Computed values

Task: estimate the TASK result for an As DB with one Al, one Ga and one In back bond near the Al<sub>2</sub>O<sub>3</sub>/As-terminated In<sub>0.5</sub>Ga<sub>0.5</sub>As(001) interface (in In<sub>0.5</sub>Ga<sub>0.5</sub>As, 0.8 Å from the lower As-terminated In<sub>0.5</sub>Ga<sub>0.5</sub>As(001)/Al<sub>2</sub>O<sub>3</sub> interface (no. 2)) (remark: one site in one model; one charge is only metastable; the carrier is trapped on other atoms nearby; the same calculation in HSE06 failed its lab check on Si and SiC).
Answer: trap energy E<sub>T</sub> − E<sub>V</sub> for the 0/-1 transition, with respect to the In<sub>0.5</sub>Ga<sub>0.5</sub>As valence band -0.15 eV